Computed values

r2SCAN meta-GGA run on M-fergusonite SmNbO₄ finished: bulk modulus = 140 GPa
r2SCAN+rVV10 run on Hf5BN4 in I4/m finished: bulk modulus = 260 GPa
r2SCAN meta-GGA run on Bi₅CoFe₄O₁₅ in P1, #1 finished: bulk modulus = 77 GPa
r2SCAN+rVV10 run on Ag₂MgGeO₄ in Pc, #7 finished: bulk modulus = 98 GPa